In-Ga-Zn oxide (amorphous, 1:1:2 metal atomic ratio), Zn atom (bonded to 4 O; 3.49 Å from the defect) at an O vacancy holding one H (charge +1; as H on metal; the missing O was bonded to 2 In and 2 Zn; nearest metals Zn at 1.7 Å, In at 2.2 Å, In at 2.5 Å, Zn at 2.7 Å and Ga at 3.2 Å) | r2SCAN (remark: such values missed their lab check; a learned potential made the glass) | nuclear quadrupole coupling constant C_Q of ⁶⁷Zn: -17.6 MHz | EFG asymmetry parameter η: 0.44
amorphous In-Ga-Zn oxide (In:Ga:Zn = 1:2:1), Zn atom (bonded to 4 O; 3.65 Å from the defect) at an O vacancy (charge +2; the missing O was bonded to 2 Ga and 1 Zn; nearest metals Zn at 2.1 Å, Ga at 2.3 Å, Ga at 2.9 Å, Ga at 3.0 Å and Zn at 3.7 Å) | HSE06 on r2SCAN geometries (remark: such values missed their lab check; a learned potential made the glass) | nuclear quadrupole coupling constant C_Q of ⁶⁷Zn: -24.4 MHz